Calculated properties

Q: What does transition-state theory on r2SCAN+rVV10 (no better than guessing on published processes) give for the initial uptake of RuO4 after the inhibitor butyl(dimethylamino)dimethylsilane (100 Pa; a full layer wherever it stays) on bare TiN(100) versus amorphous SiO2 with 4.1 OH per nm² (at 10 Pa precursor) (remark: this method missed its lab check on sticking probabilities; first steps on ideal surfaces, not a film's selectivity; one patch of a glass that a learned potential made; the slab has a lower form; this approach missed its lab check on selectivity; uptake on SiO2 may be too high; uptake on TiN(100) may be too high)?
A: The log10 of the uptake rate on TiN(100) over that on SiO2 (150 °C) is 8.4, the log10 of the uptake rate on TiN(100) over that on SiO2 (250 °C) is 7.3 and the log10 of the uptake rate on TiN(100) over that on SiO2 (350 °C) is 7.3.